With RPBE//r2SCAN+rVV10, we obtain for the reaction CH3* → CH3(g) (desorption of a radical) at a surface In atom on H-terminated InN(0001) apart from the reaction site (0.75 ML H coverage, H on an adjacent In, 1.30 nm² surface cell) (remark: not checked against measurements) an energy cost of desorption of 1.90 eV.

With rev-vdW-DF2//r2SCAN+rVV10, we obtain for the reaction NH2* → NH2(g) (desorption of a radical) at a surface Si atom on otherwise H-terminated 4H-SiC(0001) (neighbouring Si site occupied by H, cell area 0.98 nm²) (remark: not checked against measurements) an energy cost of desorption of 4.64 eV.